DFT results

CuAu-ordered In0.5Ga0.5Sb by DFT (LDA) (remark: doubtful: it includes the strain energy of another functional's geometry) => InSb–GaSb mixing energy (F-43m endmembers as reference) 15.03 meV atom⁻¹